Simulation summary

HgZrSe₂ (R3̄m) was studied in PET-OMAD-S (machine-learned potential), where its Voigt–Reuss–Hill shear modulus equals 14.96 GPa, its Young's modulus (Voigt–Reuss–Hill average) equals 37.19 GPa, its second-order elastic constant C11 equals 71.63 GPa, its second-order elastic constant C12 equals 15.43 GPa, its second-order elastic constant C13 equals 8.19 GPa and its second-order elastic constant C33 equals 30.48 GPa.
Within PET-MAD-S 1.6 (machine-learned potential), Ca₂Au₂AsBi (P3m1) is found to have a Voigt–Reuss–Hill shear modulus of 23.61 GPa, a Young's modulus (Voigt–Reuss–Hill average) of 61.34 GPa, a second-order elastic constant C11 of 122.2 GPa, a second-order elastic constant C12 of 72.86 GPa, a second-order elastic constant C13 of 29.52 GPa and a second-order elastic constant C33 of 42.57 GPa.
Within PET-OMat-S (machine-learned potential), W₄Nb₂Ta₂B₃C (Cm) is found to have a Voigt–Reuss–Hill shear modulus of 95.27 GPa, a Young's modulus (Voigt–Reuss–Hill average) of 252.1 GPa, a highest Γ-point phonon frequency of the simulation cell of 713.9 1/cm, an energy of mixing ΔE_mix (reference states: TaNbW₂C₂ and TaNbW₂B₂, both in space group Pm) of 4.841 meV per atom, a Hill-averaged Poisson ratio of 0.323 and an aggregate compressional wave velocity V_P of 5.222 km/s.
BeZn5Se6 (P3m1) was studied in PET-MAD-S 1.6 (machine-learned potential), where its Voigt–Reuss–Hill shear modulus equals 31.31 GPa, its Young's modulus (Voigt–Reuss–Hill average) equals 80.43 GPa, its second-order elastic constant C11 equals 104.4 GPa, its second-order elastic constant C12 equals 44.05 GPa, its second-order elastic constant C13 equals 33.31 GPa and its second-order elastic constant C33 equals 130.8 GPa.
HfZnN₂ (I4₁/amd) was studied in PET-OMAD-S (machine-learned potential), where its Voigt–Reuss–Hill shear modulus equals 102.6 GPa, its Young's modulus (Voigt–Reuss–Hill average) equals 264.5 GPa, its second-order elastic constant C11 equals 411.6 GPa, its second-order elastic constant C12 equals 196.0 GPa, its second-order elastic constant C13 equals 156.1 GPa and its second-order elastic constant C33 equals 203.7 GPa.
Within PBEsol, CdSnAsBi (I2₁2₁2₁) is found to have a Voigt–Reuss–Hill shear modulus of 15.59 GPa, a Young's modulus (Voigt–Reuss–Hill average) of 41.67 GPa, a highest Γ-point phonon frequency of the simulation cell of 198.2 1/cm, a Hill-averaged Poisson ratio of 0.336, an aggregate compressional wave velocity V_P of 3.086 km/s and a transverse wave speed c_T in a polycrystalline solid of 1.533 km/s.
YLa₂Al (P4mm) was studied in MACE-MPA-0 (machine-learned potential), where its Voigt–Reuss–Hill shear modulus equals 21.75 GPa, its Young's modulus (Voigt–Reuss–Hill average) equals 55.07 GPa, its second-order elastic constant C11 equals 67.38 GPa, its second-order elastic constant C12 equals 14.40 GPa, its second-order elastic constant C13 equals 34.50 GPa and its second-order elastic constant C33 equals 52.11 GPa.
PdNiCaSi₂ (I4̄m2) was studied in PET-OMat-S (machine-learned potential), where its Voigt–Reuss–Hill shear modulus equals 43.91 GPa, its Young's modulus (Voigt–Reuss–Hill average) equals 115.4 GPa, its second-order elastic constant C11 equals 165.3 GPa, its second-order elastic constant C12 equals 53.21 GPa, its second-order elastic constant C13 equals 82.72 GPa and its second-order elastic constant C33 equals 171.1 GPa.
CuCo₂Nb (P4/mmm) was studied in SevenNet-0 (machine-learned potential) (remark: doubtful: it relaxed to a cell whose proportions differ from the given one's by over 8%), where its Voigt–Reuss–Hill shear modulus equals 41.28 GPa, its Young's modulus (Voigt–Reuss–Hill average) equals 115.5 GPa, its second-order elastic constant C11 equals 214.4 GPa, its second-order elastic constant C12 equals 177.6 GPa, its second-order elastic constant C13 equals 161.3 GPa and its second-order elastic constant C33 equals 293.4 GPa.
Within PET-OMAD-S (machine-learned potential), SnGeSeTe (R3m) is found to have a Voigt–Reuss–Hill shear modulus of 23.96 GPa, a Young's modulus (Voigt–Reuss–Hill average) of 59.77 GPa, a second-order elastic constant C11 of 78.46 GPa, a second-order elastic constant C12 of 22.10 GPa, a second-order elastic constant C13 of 26.59 GPa and a second-order elastic constant C33 of 52.00 GPa.
Mn₂GeSe₄ (Cmmm) was studied in MACE-MPA-0 (machine-learned potential) (remark: not the ground state), where its Voigt–Reuss–Hill shear modulus equals 28.81 GPa, its Young's modulus (Voigt–Reuss–Hill average) equals 72.37 GPa, its Hill-averaged Poisson ratio equals 0.256, its aggregate compressional wave velocity V_P equals 4.001 km/s, its transverse wave speed c_T in a polycrystalline solid equals 2.291 km/s and its θ_D^el equals 272.3 K.
Within PBEsol, NbTa₃K₄O₁₂ (Im3̄m) is found to have a Voigt–Reuss–Hill shear modulus of 126.5 GPa, a Young's modulus (Voigt–Reuss–Hill average) of 313.3 GPa, a second-order elastic constant C11 of 444.3 GPa, a second-order elastic constant C12 of 77.55 GPa and a second-order elastic constant C44 of 98.26 GPa.
Within MACE-MPA-0 (machine-learned potential), InTlSr₂BrCl₅ (P1) is found to have a Voigt–Reuss–Hill shear modulus of 6.48 GPa, a Young's modulus (Voigt–Reuss–Hill average) of 17.30 GPa, a highest Γ-point phonon frequency of the simulation cell of 209.3 1/cm, an energy of mixing ΔE_mix (reference states: Sr₂TlInBr₆ and Sr₂TlInCl₆, both in space group R3) of 0.468 meV per atom, a Hill-averaged Poisson ratio of 0.336 and an aggregate compressional wave velocity V_P of 2.749 km/s.
Co₆GdLaB₄ (P6/mmm) was studied in MACE-MPA-0 (machine-learned potential), where its Voigt–Reuss–Hill shear modulus equals 100.1 GPa, its Young's modulus (Voigt–Reuss–Hill average) equals 257.3 GPa, its second-order elastic constant C11 equals 344.2 GPa, its second-order elastic constant C12 equals 122.2 GPa, its second-order elastic constant C13 equals 147.6 GPa and its second-order elastic constant C33 equals 274.3 GPa.
Within MACE-MPA-0 (machine-learned potential), ZrTiAg (P4/nmm) is found to have a Voigt–Reuss–Hill shear modulus of 34.03 GPa, a Young's modulus (Voigt–Reuss–Hill average) of 91.40 GPa, a second-order elastic constant C11 of 145.2 GPa, a second-order elastic constant C12 of 54.09 GPa, a second-order elastic constant C13 of 86.12 GPa and a second-order elastic constant C33 of 131.7 GPa.
Ti₂CaSrN₄ (P4mm) was studied in PET-OMat-S (machine-learned potential), where its Voigt–Reuss–Hill shear modulus equals 48.43 GPa, its Young's modulus (Voigt–Reuss–Hill average) equals 128.8 GPa, its second-order elastic constant C11 equals 178.2 GPa, its second-order elastic constant C12 equals 150.1 GPa, its second-order elastic constant C13 equals 74.08 GPa and its second-order elastic constant C33 equals 193.8 GPa.